DFT results

We ran r²SCAN+rVV10 on r²SCAN geometries on an interstitial Co atom in a-SiC:H with 42% H (net charge 0, mean of the cells) (remark: not checked against measurements; the glass is a bond-switching model; a lower path may be missing) and found that its migration barrier over 10 Å from the lowest-energy site is 2.24 eV.
When an ordered monolayer of the phosphonic acid C10H6F17O3P (R-PO(OH)2 → RPO3H* + ½ H2, R = 1H,1H,2H,2H-perfluorodecyl) on clean Cu(111) (3.64 molecules/nm², 2 per cell) is calculated with optB88-vdW on rev-vdW-DF2 geometries (remark: not checked against measurements; noisy by about 0.05 eV), the work function of the bare surface is 5.06 eV.
When the copper–lithium complex (Cu_Zn–Li_i) in ZnO (energetically preferred configuration in each charge state) is calculated with r2SCAN meta-GGA (remark: not checked against measurements), the V_rel (q = 0) is 8.1 Å³, the rate of change of formation energy with (001) in-plane biaxial tensile strain at charge 0 is -44 meV/%, the strain derivative of the defect formation energy for uniaxial stress along [100] (tensile strain positive), charge state 0, minimum over defect orientations is -16 meV/% and the strain sensitivity of the defect formation energy under [100] uniaxial tensile stress, signed maximum over orientations (q = 0) is -3 meV/%.
We ran r²SCAN+rVV10 on the polar Pca2₁ phase of ZrO2 with 6.25 cat.% Gd and compensating vacancies on 1.56% of O sites (biaxially strained (+1%) (001) film, single Zr30Gd2O63 SQS, coherent polarization reversal through the tetragonal structure) and found that its average anion displacement during polarization switching, measured against the cations is 0.506 Å and its effective charge of an anion over its travel is -1.95 e.
We ran B3LYP-D4/C-PCM on the second intermediate in the aqueous cleavage of the Ge-O bond of GeH(GeH3)2-OH (a cluster model of germanium) by HF2⁻ (3 further explicit waters, etchant at 1 mol/L, associative path; at this point: adduct) and found that its Ge–O distance to the leaving group is 2.468 Å, its interatomic distance between Ge and F in the new bond is 1.889 Å and its angle between the newly formed bond and the leaving-group bond is 175 °.
We ran r²SCAN on r²SCAN+rVV10 geometries on a C atom (bonded to 2 O and C) of intact adsorbed CF3COOH on Ru(0001), with a quarter layer of O in hcp hollows (2×2) (coverage 0.99 per nm²) and found that its ground-state Bader charge of C is 1.72 e, its Bader atomic charge q(C) in the core-hole final state, hole charge counted is 0.47 e and its screening electrons gained by the adsorbate with the core hole (Bader count, which overstates charge transfer) is 0.94.
When an isolated pair of neutral P and Ni atoms (lowest electronic state found, positive if the Ni end is positive) is calculated with scalar-relativistic r²SCAN, the dipole moment function μ(R) at R = 1.8 Å is 2.06 D.
We ran r2SCAN meta-GGA on a Zn atom (bonded to 4 O; 3.86 Å from the defect) at an O vacancy holding one H (charge +1; as H on metal; the missing O was bonded to 3 Ga; nearest metals Ga at 1.9 Å, Ga at 2.3 Å, Ga at 2.3 Å, Zn at 2.5 Å and Ga at 3.4 Å) in amorphous multicomponent oxide with In, Ga and Zn cations in a mole ratio of 1:2:1 (remark: not checked against measurements; a learned potential made the glass; without the cell's charged background, about 0.2 eV higher per unit of positive charge; with the core hole its sign may differ) and found that its initial-state Zn 1s core-level shift (CLS) from the mean Zn binding energy in the defect-free film is -0.21 eV and its initial-state chemical shift of the Zn 1s XPS binding energy from the same atom's defect-free value is -0.02 eV.
When the reaction Rh(cod)* → Rh(cyclo[CH2CH2CHCHCH2CHCHCH])* + H* on Rh(211) (cod: 1,5-cyclooctadiene) is calculated with harmonic transition-state theory on optB88-vdW//rev-vdW-DF2 (remark: the same calculation in rev-vdW-DF2 missed its lab check on barriers), the 200 °C forward rate constant, log10(k/s⁻¹) is 6.8, the 300 °C forward rate constant, log10(k/s⁻¹) is 7.8, the 400 °C forward rate constant, log10(k/s⁻¹) is 8.4 and the base-10 logarithm of the per-site reverse rate constant in s⁻¹ at 300 °C and unit coverages is 6.1.
When atomic N adsorbed on Mo(110), with half a layer of O in threefold hollows (2×1) (coverage 0.89 per nm²) is calculated with rev-vdW-DF2, the minimum N-Mo distance between adsorbate N and surface Mo is 1.96 Å.
We ran ωB97M-V//ωB97X-D3(BJ) on gaseous TiCpMe3 (name: (cyclopentadienyl)trimethyltitanium) and found that its ΔE_relax (cation, neutral geometry → rearranged cation geometry) is -2.99 eV and its anion relaxation energy (E_relaxed − E_neutral geometry) is -0.43 eV.
When single-layer HfS2 capped with an oppositely oriented SnS2 monolayer in the AbC AcB arrangement (stacking order: bottom → top, anions: uppercase, in-plane lattices: strained to match) is calculated with DFT-LDA (remark: not checked against measurements), the valence band maximum with respect to the top-surface vacuum level is -6.451 eV and the energy of the conduction band bottom with the top-side vacuum level set to zero is -5.388 eV.